Computed values

According to r2SCAN+rVV10 on r2SCAN geometries, amorphous TiSi₂O₆ with one added Rh atom (EF = E_CBM − Eg/2) (remark: not checked against measurements; a learned potential made the glass) has a minimum-energy charge state q of 1 e.
At the ωB97M-V with measured sublimation enthalpies and rev-vdW-DF2's formation energy of the solid level, the reaction 2 Co(acac)2(g) + 7 SiCl4(g) → Co2Si(s) + 6 SiCl2(g) + 6 C2H2(g) + 8 CO(g) + 16 HCl(g) (acac: acetylacetonate) (remark: this method missed its lab check) shows an enthalpy of reaction at 298 K of 41.76 eV.